Simulation summary

r2SCAN meta-GGA run on Sn2ZrHf3 in P-4m2, -1% biaxial strain in the (001) plane finished: density of states within about 0.2 eV of the Fermi level = 0.643 states/eV per atom, energy relative to the unstrained cell = 2.178 meV/atom, mean in-plane stress, positive in tension = -1.562 GPa
LDA (VWN) run on CaLaAu4 in Imm2 finished: density of states within about 0.2 eV of the Fermi level = 0.563 states/eV per atom
r2SCAN+SOC run on Ti4BN3 in Pm-3m, on the lattice of Hf4BN3 finished: density of states within about 0.2 eV of the Fermi level = 0.443 states/eV per atom
SCAN+rVV10 run on Zn2PdBaSi in I4mm finished: density of states within about 0.2 eV of the Fermi level = 0.427 states/eV per atom